Calculations on PdIrRu4Ge2 (P-4m2) with hybrid DFT (HSE06) yield a calculated band gap of 0.00 eV.
With MS-PBEl, we obtain for ZnSnPbTe3 (I4mm) a density of states within about 0.2 eV of the Fermi level of 0.163 states/eV per atom.
Calculations on Ni3Sb (I4/mmm) with hybrid DFT (HSE06) yield a lowest optical phonon at the zone centre (negative if imaginary) of 165.7 cm⁻¹.
With hybrid DFT (HSE06), we obtain for AlPt3 (Pm-3m) (-1% biaxial strain in the (111) plane) a calculated band gap of 0.00 eV.
With r²SCAN+rVV10, we obtain for AgCuCoSn (Pmmm) a density of states within about 0.2 eV of the Fermi level of 0.618 states/eV per atom and a mean Fermi velocity of 3.893 10⁵ m/s.
With DFT (LDA), we obtain for ZnSe (P42/mnm) (+0.75% biaxial strain in the (100) plane) an electron effective mass of 0.10 electron masses. In experiments on unstrained ZnSe (phase not stated), the electron mass is 0.16 m_e (4.2 K, photoluminescence).
Calculations on BSc3N4 (Imm2) with RPA@r²SCAN yield a formation energy of -1.27 eV per atom.
With vdW-DF, we obtain for Hf2SnGeO8 (Cmmm) a volume of 12.5 Å³ per atom.
With N12, we obtain for B7N2P2As3 (Cm) a calculated smallest direct gap of 1.124 eV.
With hybrid DFT (HSE06), we obtain for NiSrSO6 (P312) (+0.5% biaxial strain in the (0001) plane) a calculated band gap of 3.01 eV.
Calculations on LiSb3O4Br2 (Amm2) with r²SCAN+D4 yield a static dielectric constant of 38.5.
With hybrid DFT (HSE06), we obtain for CrSiO3 (Pmma) (remark: not the ground state) a calculated band gap of 3.06 eV.